Computed values

* MoOCl<sub>4</sub>* dissociation to MoOCl<sub>3</sub>* + Cl* on Si/Mo(110) with 10.7 Si atoms/nm², slab area 1.12 × 10⁻¹⁴ cm² per cell: r²SCAN+rVV10//rev-vdW-DF2 (remark: the same calculation in rev-vdW-DF2 missed its lab check on clean surfaces' barriers; the clean surface's value is doubtful) energy of the transition state less that on the clean surface, both relative to the gas 3.66 eV
* reaction RuCp2* → Ru(Cp)* + (Cp)* on Ru(0001) precovered with 7.5 H per nm², slab area 1.59 × 10⁻¹⁴ cm² per cell: rev-vdW-DF2 (remark: this method missed its lab check on clean surfaces' barriers; DFT didn't follow the whole path; the clean surface's value is doubtful) energy of the transition state less that on the clean surface, both relative to the gas 0.33 eV